First-principles data

RhSi in Pnma, P on Si's site near Si on Rh's site | DFT (PBEsol) (remark: not checked against measurements) | ΔEf relative to substitutional P on the Rh sublattice -0.32 eV